tetragonal Ag16PbMg7Ge8Se32 (P-4) | HSE06 | calculated band-gap energy (incl. SOC): 1.17 eV | density: 5.11 g/cm³ | decomposition energy (negative if stable): 4 meV atom⁻¹
tetragonal Ag16PbMg8Si7Se32 (P-42m) | HSEsol | calculated band-gap energy (incl. SOC): 1.17 eV | density: 5.07 g/cm³ | decomposition energy (negative if stable): 45 meV atom⁻¹
tetragonal Na9Ba10AgTe10F10 (P-4) | HSE06 | calculated band-gap energy (incl. SOC): 3.10 eV
monoclinic Li2TlCa4InO8 (P2) | HSE06 | calculated band-gap energy (incl. SOC): 3.36 eV